Simulation summary

HSE06 at r2SCAN's lattice gives Au on Si's site next to interstitial F in diamond cubic Si in Fd-3m (charge -1, C1 but nearly Cs symmetry, local vibrational mode: the only one, mainly a stretch of Si-F) a harmonic frequency calculated in the 64-atom host supercell with one k-point of 801 1/cm.
rev-vdW-DF2 predicts that the band of the bend of OH bonded to Si (the 3rd highest in wavenumber of 3 such; one mode per cell) at the reacting site after the step O-H* + Mo(NtBu)2(NMe2)2 → O-Mo(NtBu)2(NMe2)* + HNMe2 on low-cristobalite SiO2(101) (single-silanol coverage: 4.9 nm⁻²) (cell area 1.6 nm²) (remark: such values missed their lab check in r2SCAN+rVV10; the product may have lower forms; less sure, as it couples to atoms that were held) has an ω_harm of 885 1/cm.
HSE06 at r2SCAN's lattice predicts that C substituting for O next to Ca substituting for Hf in baddeleyite-type HfO2 (charge -1, at a 3-fold site of O, C1 symmetry, local vibrational mode: the only one) (remark: its lab check passed, but had no case like this) has a harmonic vibrational wavenumber of 918 1/cm.
r²SCAN gives Ti substituting for Si next to a H interstitial defect in β-Si3N4 (charge +1, C1 symmetry, local vibrational mode: the 4th highest of 4, mostly of atoms other than the defect's H, in a phonon gap) (remark: its lab check passed, but had no case like this) a harmonic vibrational wavenumber of 817 1/cm.